First-principles data

Within DFT-PBEsol, the copper oxide CuO (space group P3m1) is found to have a min. optical phonon freq. at Γ (imag. as negative) of 35.31 1/cm.

Within TPSSh, scheelite-type BaMoO$_4$ (space group I4$_1$/a) ((001) biaxial strain, ε = -1.5%) is found to have a computed E$_g$ of 5.15 eV. Measurements on unstrained BaMoO4 (scheelite, I41/a) find an optical gap of 4.5 eV (powder, ball-milled 5 h at 500 rpm, crystallite size 24 nm, UV-Vis absorption).

Y2TeSe (space group R3m) (-0.75% uniaxial strain along [11-20]) was studied in r2SCAN+SOC (remark: doubtful), where its average electron speed at the Fermi level equals 2.938 10⁵ m/s.

Within DFT-PBEsol, Cu$_{10}$InSn intermetallic (space group C2/m) ((010) biaxial strain, ε = -1.6%) is found to have a mean density of states in a window of roughly ±0.4 eV centred on E$_F$ of 0.280 states/eV per atom, an elastic strain energy of 4.059 meV atom⁻¹ and a mean in-plane normal stress in the tension-positive convention of -2.830 GPa.